| formula | symmetry | system | functional | result |
|---|---|---|---|---|
| MoSi8W3 | C2/m | biaxial ε∥ = +3%, (010) plane | DFT-r2SCAN | density of states within about 0.4 eV of the Fermi energy 0.122 states/eV per atom |
| NbWMo2S8 | P3m1 | +0.75% uniaxial strain along [1-100] | GFN1-xTB (tight binding) | density of states within about 0.4 eV of the Fermi energy 0.237 states/eV per atom; elastic strain energy 0.456 meV atom⁻¹; uniaxial stress σ (positive in tension) 1.058 GPa |